Calculated properties

* Sc3Al2N5 [C2/m], neutral Sc vacancy (site 2 of 2), 30-atom cell: DFT-PBEsol theoretical width of the largest electronic gap close to E<sub>F</sub> 0.923 eV, theoretical E<sub>LUMO</sub> − E<sub>HOMO</sub> 0.000 eV